DFT results

Sc3InN4 [I4/mmm], neutral In vacancy, 32-atom cell, from the pure elements
functional: PBEsol
defect formation energy: 4.6 eV

BaPbTi2O6 [P4mm, no. 99], neutral lead self-interstitial, 30-atom cell, from the pure elements
functional: PBEsol
defect formation energy: 7.3 eV

HfNbAlC [P-3m1, no. 164], neutral aluminum vacancy, 32-atom cell, from the pure elements
functional: r2SCAN
defect formation energy: 3.2 eV

Cu2AlGaSe4 [I-4, no. 82], neutral antisite gallium on the aluminum sublattice, 40-atom cell, from the pure elements
functional: r2SCAN
defect formation energy: 0.7 eV

Hf2Nb2C2PN [I4/mmm], neutral P vacancy, 32-atom cell, from the pure elements
functional: PET-OMat-S (machine-learned potential)
defect formation energy: -0.2 eV

HfTe2 [P-3m1], neutral Te-on-Hf antisite, 27-atom cell, Hf-rich
functional: PBE
remark: doubtful: it includes the strain energy of another functional's geometry
defect formation energy: 5.3 eV

wurtzite indium arsenide, neutral interstitial argon atom, 36-atom cell, As-rich
functional: optB88-vdW
remark: doubtful: it includes the strain energy of another functional's geometry
defect formation energy: 2.3 eV

HfZrCN [P4/mmm, no. 123], neutral interstitial hydrogen atom, 32-atom cell, from the pure elements
functional: PET-MAD-S 1.6 (machine-learned potential)
defect formation energy: 1.3 eV

δ-molybdenum mononitride [P63mc, no. 186], neutral nitrogen self-interstitial, 32-atom cell, N-rich
functional: LDA
remark: doubtful: it includes the strain energy of another functional's geometry
defect formation energy: 6.3 eV

hexagonal perovskite rubidium nickel chloride, neutral rubidium vacancy, 30-atom cell, from the pure elements
functional: PBE
defect formation energy: 4.1 eV

TaNbC [P3m1], neutral Ta vacancy, 27-atom cell, from the pure elements
functional: PET-MAD-S 1.6 (machine-learned potential)
defect formation energy: 4.7 eV

BiSb3Te6, neutral Te vacancy (site 4 of 6) in a sheet, 20-atom cell, from the pure elements
functional: PBEsol
defect formation energy: 1.8 eV